Compound; Space group; System; Theory; Remark; Result
gas-phase DEA pathway from GeCl3(NH2) to the fragment anion NH2⁻ and its neutral counterpart GeCl3; -; -; r²SCAN-D4//ωB97X-D3(BJ); not checked against measurements; Eth (thermochemical, 0 K) 2.75 eV
Langmuir–Hinshelwood step SiN(CH3)2* + H* → HN(CH3)2* + Si* on Si-terminated tetragonal WSi2(112); -; -; RPBE//rev-vdW-DF2; not checked against measurements; energy change of the surface reaction, each species adsorbed on its own -0.09 eV
RhAl; Pm-3m; free-standing 0.57 nm diameter [110] nanowire, 8 atoms per repeat, as Al4Rh4; PBEsol on rescaled r²SCAN geometries; this method missed its lab check on elements' work functions; work function 4.35 eV
gaseous Al(acac)Cl2; -; 10 Pa in 100 Pa of N2, acac: acetylacetonate; unimolecular rate theory on ωB97M(2)//PBE0-D3(BJ); "the same calculation in ωB97M-V missed its lab check on main-group rates; faster routes may be missing"; "log10 of an upper bound on the total one-step unimolecular decomposition rate in s⁻¹ at 100 °C -28.7; log10 of an upper bound on the total one-step unimolecular decomposition rate in s⁻¹ at 200 °C -18.2; log10 of an upper bound on the total one-step unimolecular decomposition rate in s⁻¹ at 300 °C -12.3; log10 of an upper bound on the total one-step unimolecular decomposition rate in s⁻¹ at 400 °C -8.3; T(k_tot,upper = 0.01 s⁻¹) for one-step unimolecular decomposition 660 °C"
reaction RhCp(CO)2* → Rh(cyclo[CCHCHCHCH])(CO)2* + H* on Rh(111) precovered with 3.8 NH per nm²; -; 1.57 nm² cell; optB88-vdW//rev-vdW-DF2; the same calculation in rev-vdW-DF2 missed its lab check on clean surfaces' barriers; "energy barrier for the surface reaction from the adsorbed initial state 0.80 eV; ETS relative to the gas-phase reactant -2.12 eV; difference in gas-referenced transition-state energy between the covered and clean surfaces (covered − clean) 0.31 eV"
interstitial B at the coincidence interface of Si-terminated NiSi2(111) with Ti-terminated TiN(111); -; one solute atom per 0.88 nm², matched at 7:12 surface cells, rotated by 10.9°, TiN strained by -2.8% and -2.8%; r2SCAN; "not checked against measurements; an idealized interface, with no sites tried inside the TiN; the conductor would break within itself first; a host atom has crossed to the other face"; bulk-to-free-surface segregation energy of an interstitial solute, bulk NiSi2 to TiN fracture surface (negative ⇒ segregation favoured) -3.76 eV
[In(C6H5O)(H2O)5]2+ in water; -; "octahedral, singlet, ligand bound by 1 phenolic O; ligand, in any protonation state: phenolate"; ωB97M-V/SMD//B3LYP-D4 with no outer waters; -; "Wiberg bond order from In to the ligand's phenolic O 0.52; minimum In–water Wiberg bond order 0.30; highest WBI among the In–H2O bonds 0.31"
gaseous RhHCl2; -; -; ωB97M(2)//PBE0-D3(BJ); a ground state's spin is unsure; E(singlet) − E(triplet) 3.0 kJ/mol
θ-Al2O3; -; H interstitial (H_i), charge 0, spin 1/2, about Cs symmetry, nucleus: O with 3 Al at 1.77 to 1.87 Å, 2.21 Å from the atom with the most spin, mean of 2 alike; PBEsol on HSE06 geometries; this charge is never the stable one; "isotropic part of the ¹⁷O hyperfine tensor -37.6 MHz; ¹⁷O anisotropic HFCC A_aniso (A∥ = A_iso + 2A_aniso) -7.58 MHz; ¹⁷O CQ 2.69 MHz; Voronoi atomic spin population ρ 0.046 electrons"
adsorbed Mo(OH)Cl4 + adsorbed H → adsorbed MoCl4 + adsorbed H2O on Si-terminated tetragonal MoSi2(112); -; -; optB88-vdW//rev-vdW-DF2; "the same calculation in rev-vdW-DF2 missed its lab check; the surface itself rearranges; the saddle is only one stage's, and another may be higher; DFT didn't follow the whole path"; activation energy Ea (reference: reactants adsorbed separately) 1.64 eV
MoCl⁻ formation from gaseous MoCl(CO) by electron-induced dipolar dissociation with loss of CO⁺; -; -; PBE0-D3(BJ)//ωB97X-D3(BJ); "not checked against measurements; a ground state's spin is unsure"; Eth (thermochemical, 0 K) 14.41 eV
α-AlF3(01-12) with one added AlF3 unit; -; reaction Al* + 3 F* + 2 H(Me2amd)(g) → AlF(Me2amd)2(g) + 2 HF(g) (Me2amd = N,N'-dimethylacetamidinate) at the added Al atom (originally bonded to 5 F), 1.92 nm² cell; HSE06-D3(BJ)//r²SCAN+rVV10; r2SCAN+rVV10 missed its lab check on which materials etch; overall energy of reaction per atom etched 3.26 eV
O vacancy near where SiO2 meets the (11-20) face of 4H-SiC; -; 4.9 Å into the amorphous SiO2 from interface 1, at a site bonded to 2 Si; HSE06; "one site in one model; not converged with the cell's size; this method missed its lab check"; effective U for charge state +1 -1.66 eV
amorphous WO3 slab with a surface OH density of 4.1 per nm², modeling the native oxide on tungsten; -; "reaction O-H* + Ru(EtCp)2 → O-Ru(EtCp)* + EtCpH (Ru(EtCp)2 = bis(ethylcyclopentadienyl)ruthenium) at a full inhibitor layer of (dimethylamino)trimethylsilane (bound by SiMe3(NMe2) + H* → SiC3H9* + C2H7N; 2.7 per nm²), 1.46 nm² cell"; HSE06-D3(BJ)//r²SCAN+rVV10; "not checked against measurements; a higher saddle may lie on the way; an unconfirmed saddle; one patch of a glass that a learned potential made"; "ETS − E(separated reactants) 3.20 eV; activation energy Ea referenced to the adsorbed state 3.94 eV; transition-state destabilization by the inhibitor (positive if raised), inhibited minus uninhibited surface at their respective best sites 3.33 eV"
single Li atom on unsupported 1H-phase WS2 monolayer with a pore left by removing one W and its full shell of six S; -; where it lands; r²SCAN+rVV10; -; "q_Bader(Li) 0.88 e; Hirshfeld spin moment of Li 0.09 μB; net magnetic moment (spin) 5 μB; shortest Li–W interatomic distance 3.15 Å"
K_i in a-SiOCN:H (11% H); -; charge +1, mean over cells; r2SCAN; "not checked against measurements; the glass is a bond-switching model"; diffusion barrier for 10 Å of travel starting at the global-minimum site 1.12 eV
amorphous InGaZnO4 of low density (4.75 g/cm³); -; "Zn atom (bonded to 4 O; 2.75 Å from the defect) at interstitial H (charge -1; as H on metal; nearest metals Ga at 1.6 Å, In at 2.6 Å, Zn at 2.7 Å, In at 3.4 Å and Ga at 3.6 Å)"; HSE06 on r²SCAN geometries; "such values missed their lab check; a learned potential made the glass; usually not the lowest form at this charge"; ⁶⁷Zn quadrupolar coupling constant C_Q -11.8 MHz
monolayer puckered GeS (free-standing) containing Sn_Ge; -; -; HSE06; "the defect holds the carrier little better than the perfect sheet does; such values missed their lab check"; "acceptor ionization energy (0/-) 2.79 eV; (0/-) acceptor level below the conduction band -0.33 eV; CTL (0/-1) w.r.t. vacuum -2.80 eV; (-/2-) double acceptor level above the valence band 2.90 eV; (-/2-) double acceptor level below the conduction band -0.44 eV; CTL (-1/-2) w.r.t. vacuum -2.69 eV"
reaction Ir(EtCp)(CO)2(g) + 1/2 O3(g) → Ir(s) + cyclo[C(CHCH3)CHCHCHCH](g) + 2 CO(g) + 1/2 O2(g) + 1/2 H2O(g); -; -; RPBE//rev-vdW-DF2; this method missed its lab check, putting depositions too far uphill; "electronic reaction energy ΔEr 0.37 eV; Gibbs free energy of reaction at 200 °C and 1 bar partial pressure of each gas -1.62 eV; Gibbs free energy of reaction at 300 °C and 1 bar partial pressure of each gas -2.00 eV; Gibbs free energy of reaction at 400 °C and 1 bar partial pressure of each gas -2.37 eV"
Si-terminated C49-TiSi2(021) slab (cell edges a < c < b) with adsorbed HCHO; -; -; r²SCAN+rVV10//rev-vdW-DF2; "the same calculation in rev-vdW-DF2 missed its lab check; the surface itself rearranges"; "adsorption energy (negative values indicate binding) -2.12 eV; formation energy w.r.t. CH4(g) + H2O(g) + H2(g) 0.50 eV"
Cu; No. 225; adsorbed H* on the (111) facet, unreconstructed, with the A step (close-packed, with a square microfacet), on the vicinal (557) surface with terraces 12.4 Å wide, one H per 7.6 Å of step, with H at the step, in an fcc hollow, bonded to 1 Cu of the step's edge and 2 Cu of the terrace; PBEsol; -; "Δz above the unrelaxed step-edge atoms 0.93 Å; Δx from the unrelaxed step edge (+x towards the lower terrace) -1.49 Å; d_min(H-Cu) 1.72 Å"
gaseous FeH2(CO); -; name: carbonyldihydridoiron; ωB97M-V//ωB97X-D3(BJ); not checked against measurements; anion VDE 2.10 eV
IrSi; No. 62; freestanding [100]-oriented nanowire, 0.95 nm in diameter,, 28 atoms per repeat, as Ir14Si14, 300 K, current along the wire; PBEsol + non-self-consistent spin-orbit coupling on rescaled r²SCAN geometries; "not checked against measurements; very sensitive to the Fermi level"; "ballistic conductance at E − EF = -0.2 eV 3.04 G₀; ballistic conductance at E − EF = -0.1 eV 2.20 G₀; ballistic conductance at E − EF = +0.1 eV 2.06 G₀; ballistic conductance at E − EF = +0.2 eV 2.10 G₀"
polar Pca2₁ HfO2 containing La on 18.8% of cation sites together with compensating O-site vacancies on 4.69% of O sites; -; stress-free, one quasi-random Hf26La6O61 cell; r²SCAN+rVV10; the polar phase is strongly distorted; "mass density 9.521 g/cc; effective polar-mode frequency 274 1/cm"